Simulation summary

Calculations on Nb1 Pt3 (Pm-3m) with hybrid DFT (HSE06) yield a density of states within about 0.2 eV of the Fermi level of 1.078 states/eV per atom and a mean Fermi velocity of 3.127 10⁵ m/s.

With hybrid DFT (HSE06), we obtain for Nb1 Ni2 (Immm) (+1.2% biaxial strain in the (001) plane) a density of states within about 0.2 eV of the Fermi level of 0.459 states/eV per atom and a mean Fermi velocity of 5.911 10⁵ m/s.

Calculations on Y1 Zr3 (P4/mmm) with vdW-DF-cx yield a density of states within about 0.2 eV of the Fermi level of 1.595 states/eV per atom and a mean Fermi velocity of 2.739 10⁵ m/s.

With r2SCAN+SOC, we obtain for TiAs (titanium arsenide) (P-6m2) a density of states within about 0.2 eV of the Fermi level of 0.326 states/eV per atom, a largest spin moment on one atom of 0.654 μB and a largest orbital moment on one atom, in size of 0.018 μB.

With DFT (r2SCAN), we obtain for Ga1 Zn5 (P-6m2) a density of states within about 0.2 eV of the Fermi level of 0.202 states/eV per atom, a Drude plasma energy (mean over directions) of 8.315 eV, a Drude plasma energy (in the basal plane) of 7.904 eV, a Drude plasma energy (along c) of 9.082 eV, a resistivity times mean free path, ρλ (mean over directions) of 10.36 10⁻¹⁶ Ω m² and a resistivity times mean free path, ρλ (in the basal plane) of 10.68 10⁻¹⁶ Ω m².

Calculations on Cu1 Hf1 Ni1 Rh1 (Pmmm) (-1.6% biaxial strain in the (001) plane) with hybrid DFT (HSE06) yield a density of states within about 0.2 eV of the Fermi level of 0.151 states/eV per atom, a mean Fermi velocity of 4.487 10⁵ m/s, an energy relative to the unstrained cell of 6.114 meV/atom and a mean in-plane stress, positive in tension of -4.593 GPa.

Calculations on Cu1 In1 (P6₃/mmc) (+3% uniaxial strain along [1-100], other dimensions held) with DFT (LDA) yield a density of states within about 0.2 eV of the Fermi level of 0.419 states/eV per atom, a mean Fermi velocity of 10.59 10⁵ m/s, an energy relative to the unstrained cell of 5.868 meV/atom and a uniaxial stress, positive in tension of 3.406 GPa.

Calculations on LaCo2SnSi (I4mm) (on the lattice of LaCo2SiGe) with DFT (r2SCAN) yield a density of states within about 0.2 eV of the Fermi level of 0.522 states/eV per atom.

With TPSS, we obtain for Ag1 Cu2 Ru1 (F-43m) a density of states within about 0.2 eV of the Fermi level of 1.169 states/eV per atom, a mean Fermi velocity of 1.736 10⁵ m/s, a spin polarisation near the Fermi level of -70.44 % and a largest spin moment on one atom of 1.345 μB.

Calculations on In3 Ir2 Zr3 (P-62m) with hybrid DFT (HSE06) yield a density of states within about 0.2 eV of the Fermi level of 0.285 states/eV per atom.

Calculations on Al1 La1 Pd1 Zn2 (Imm2) with DFT (r2SCAN) yield a density of states within about 0.2 eV of the Fermi level of 0.648 states/eV per atom, a shear modulus (Hill average) of 21.69 GPa, a Young's modulus (Hill average) of 59.99 GPa, a Poisson's ratio (Hill average) of 0.383, a longitudinal speed of sound in a polycrystal of 4.100 km/s and a transverse speed of sound in a polycrystal of 1.787 km/s.

With DFT (LDA), we obtain for Pb3GeSn2 (P3m1) a density of states within about 0.2 eV of the Fermi level of 0.185 states/eV per atom.

With HISS+SOC, we obtain for La1 Mg2 Zn2 (I4/mmm) (-3% biaxial strain in the (110) plane, other dimensions held) a density of states within about 0.2 eV of the Fermi level of 0.614 states/eV per atom, an energy relative to the unstrained cell of 18.08 meV/atom and a mean in-plane stress, positive in tension of -4.389 GPa.

Calculations on Co2 La2 O3 S2 (I4/mmm) with DFT (r2SCAN) (remark: not the ground state) yield a density of states within about 0.2 eV of the Fermi level of 0.214 states/eV per atom, a spin polarisation near the Fermi level of -99.17 % and a largest spin moment on one atom of 2.504 μB.

Calculations on Al2 Cd1 Zn2 (I4/mmm) with DFT (r2SCAN) yield a density of states within about 0.2 eV of the Fermi level of 0.339 states/eV per atom, a Drude plasma energy (mean over directions) of 8.091 eV, a Drude plasma energy (in the basal plane) of 8.874 eV, a resistivity times mean free path, ρλ (mean over directions) of 9.072 10⁻¹⁶ Ω m², a resistivity times mean free path, ρλ (in the basal plane) of 7.901 10⁻¹⁶ Ω m² and a resistivity times mean free path, ρλ (along c) of 12.89 10⁻¹⁶ Ω m².

With r2SCAN+rVV10, we obtain for HfSi (Cmcm) a density of states within about 0.2 eV of the Fermi level of 0.248 states/eV per atom.

With AM05, we obtain for Co1 Fe2 Ge1 (F-43m) a density of states within about 0.2 eV of the Fermi level of 0.511 states/eV per atom, a mean Fermi velocity of 3.572 10⁵ m/s, a spin polarisation near the Fermi level of 23.09 % and a largest spin moment on one atom of 2.615 μB.

With DFT-PBEsol, we obtain for ScSi2 (P21/m) (on the lattice of TiSi2) a density of states within about 0.2 eV of the Fermi level of 0.349 states/eV per atom.

With DFT (LDA), we obtain for La1 Ni2 Sc1 Sn2 (P-3m1) a density of states within about 0.2 eV of the Fermi level of 0.499 states/eV per atom.

With DFT (r2SCAN), we obtain for Al2 Cu1 Ni1 Ru2 Ti2 (P-4m2) a density of states within about 0.2 eV of the Fermi level of 0.676 states/eV per atom.

Calculations on B2 Co2 Y1 (I4/mmm) with LDA (VWN) yield a density of states within about 0.2 eV of the Fermi level of 0.334 states/eV per atom.

With DFT (LDA), we obtain for B5 N3 Sb2 (Imm2) a density of states within about 0.2 eV of the Fermi level of 0.149 states/eV per atom.

With HISS+SOC, we obtain for TiMoCN (R-3m) a density of states within about 0.2 eV of the Fermi level of 0.361 states/eV per atom.

Calculations on ZrAu2Ga (Fm-3m) (on the lattice of ZrCu2Ga) with DFT (r2SCAN) yield a density of states within about 0.2 eV of the Fermi level of 0.262 states/eV per atom, a Drude plasma energy (mean over directions) of 6.172 eV and a resistivity times mean free path, ρλ (mean over directions) of 12.38 10⁻¹⁶ Ω m².